First-principles data

Formula	Case	Functional	Remark	E<sub>a</sub> from an intermediate [eV]	Transition state energy with respect to the isolated reactants [eV]	Reverse barrier from the adsorbed products [eV]	Overall kinetic barrier for reaction and desorption (largest cumulative climb between any state and a later one) [eV]
alpha-cristobalite SiO<sub>2</sub> (101) surface, single silanol coverage 4.9 /nm²	reaction O-H* + SiMe3(NMe2) + H2O → O-SiMe3* + HNMe2 + H2O (first ligand exchange), 1.63 nm² surface cell	rev-vdW-DF2//r2SCAN+rVV10	r2SCAN+rVV10 missed its lab check on barriers; a lower path may exist	0.66	-1.01	0.85	0.95